Computed values

DFT-HSE06 gives Sr3PdAs4 [Immm] a bulk modulus of 53 GPa.
WC predicts that MgPd2As [Fm-3m] has a bulk modulus of 120 GPa.
PET-OMat-S (machine-learned potential) gives trigonal B4N3P [P3m1] a bulk modulus of 260 GPa.
DFT-PBEsol predicts that cubic PdRhIn2 [Fm-3m] has a bulk modulus of 155 GPa.
PET-OMAD-S (machine-learned potential) gives monoclinic YSbS3 [P2_1/m] a bulk modulus of 62 GPa.
DFT-r2SCAN gives orthorhombic KHg2BSe2S2 [Pmn2_1] a bulk modulus of 41 GPa.
DFT-PBEsol predicts that Sn6SiC [P3m1] has a bulk modulus of 52 GPa.
DFT-PBEsol predicts that tetragonal ordered Hf0.8Zr0.2 [I4/m] has a bulk modulus of 105 GPa.
SevenNet-0 (machine-learned potential) predicts that orthorhombic CsSc2F7 [Cmmm] has a bulk modulus of 73 GPa.
PET-OMAD-S (machine-learned potential) predicts that rhombohedral ordered MgIn0.5Ga1.5O4 [R-3m] has a bulk modulus of 160 GPa.
PET-OMAD-S (machine-learned potential) predicts that orthorhombic La4AsTe3 [Cmmm] has a bulk modulus of 59 GPa.
SevenNet-0+D3(BJ) (machine-learned potential) predicts that trigonal BaRhAsO6 [P312] has a bulk modulus of 92 GPa.
DFT-PBEsol predicts that orthorhombic CsMgAgSe2 [Cmme] has a bulk modulus of 21 GPa.
DFT-PBEsol gives Mg3CdTe2S2 [Cmm2] a bulk modulus of 46 GPa.
DFT (LDA) gives tetragonal NiAgAl4 [P4/mmm] a bulk modulus of 110 GPa.
DFT-r2SCAN predicts that rhombohedral Mg2Ga3 [R-3m] has a bulk modulus of 55 GPa.
PET-MAD-S 1.6 (machine-learned potential) gives SrTiN2 [R-3m] a bulk modulus of 170 GPa.
DFT-PBEsol predicts that trigonal YGaN2 [P3m1] has a bulk modulus of 129 GPa.
DFT-PBEsol gives trigonal K4SeSO6 [P3m1] a bulk modulus of 29 GPa.
DFT-PBEsol gives monoclinic LiAgAl2TeSe3 [Cm] a bulk modulus of 46 GPa.
MACE-MPA-0 (machine-learned potential) predicts that hexagonal ScNiZn4 [P-6m2] has a bulk modulus of 103 GPa.
DFT-PBEsol predicts that orthorhombic YMoN3 [Cmcm] has a bulk modulus of 154 GPa.
PET-OMat-S (machine-learned potential) predicts that orthorhombic Mg3Ir2Cu [Cmmm] has a bulk modulus of 117 GPa.
DFT-PBEsol gives rhombohedral RbNaLiSb [R3m] a bulk modulus of 14 GPa.
DFT-r2SCAN gives tetragonal BeSe [P4_2/mnm] a bulk modulus of 74 GPa. In experiments on BeSe (F-43m), the bulk modulus is 92.2 GPa.
DFT-PBEsol predicts that orthorhombic SnHfSi2O8 [Cmm2] has a bulk modulus of 233 GPa.
DFT (LDA) gives Ge3Si2C [P3m1] a bulk modulus of 100 GPa.
DFT-PBEsol gives tetragonal Cs2MgBr4 [I4/mmm] a bulk modulus of 17 GPa.
DFT-PBEsol gives cubic MgTiIr2 [Fm-3m] a bulk modulus of 216 GPa.
DFT-PBEsol gives monoclinic ordered Ba0.5Ca0.5SnTe2 [P2/m] a bulk modulus of 40 GPa.
DFT-PBEsol gives hexagonal W2RuAl3 [P6_3/mmc] a bulk modulus of 213 GPa.
PET-MAD-S 1.6+D3(BJ) (machine-learned potential) predicts that tetragonal Cs2SnCl5I [I4mm] has a bulk modulus of 14 GPa.